Computed values

harmonic transition-state theory on rev-vdW-DF2 predicts that the elementary step CH<sub>2</sub>CH* + * → CH<sub>2</sub>* + CH* on Ru(10-15) (remark: this method missed its lab check on barriers) has a log10(k<sub>f</sub>/s⁻¹) at 200 °C of 1.7, a log10(k<sub>f</sub>/s⁻¹) at 300 °C of 3.8, a log10(k<sub>f</sub>/s⁻¹) at 400 °C of 5.2 and a log10 of the site-normalized backward rate constant in s⁻¹ at unit coverages, 300 °C of -0.2.

harmonic transition-state theory on optB88-vdW//rev-vdW-DF2 gives the reaction Mo(C6H6)* → Mo(cyclo[CCHCHCHCHCH])* + H* on Mo(110) (remark: the same calculation in rev-vdW-DF2 missed its lab check on barriers) a log10(k<sub>f</sub>/s⁻¹) at 200 °C of 5.0, a log10(k<sub>f</sub>/s⁻¹) at 300 °C of 6.5, a log10(k<sub>f</sub>/s⁻¹) at 400 °C of 7.5 and a log10 of the site-normalized backward rate constant in s⁻¹ at unit coverages, 300 °C of 2.4.